Computed values

LDA predicts that the Sc_W defect (site 1 of 3) in trigonal W3MoS5Te3 [P3m1, no. 156] (substituted fraction x = 1/9) (remark: doubtful) has a net spin magnetisation per cell of 0.011 μ_B and a highest spin moment of any atom of 0.002 μ_B.
r2SCAN+rVV10 gives the Te_Ga defect (3-fold site) in tetragonal iron trigallide [P42/mnm, no. 136] (substituted fraction x = 1/24) (remark: doubtful) a net spin magnetisation per cell of 1 μ_B and a highest spin moment of any atom of 0.908 μ_B.
r2SCAN predicts that the Be_Ni defect in hexagonal barium nickelate [P63mc, no. 186] (substituted fraction x = 1/6) has a net spin magnetisation per cell of 2.001 μ_B and a highest spin moment of any atom of 0.477 μ_B.
HSE06 predicts that the Rh_Ir defect in orthorhombic La3IrO7 [Cmcm, no. 63] (substituted fraction x = 1/4) has a net spin magnetisation per cell of 8 μ_B and a highest spin moment of any atom of 1.212 μ_B.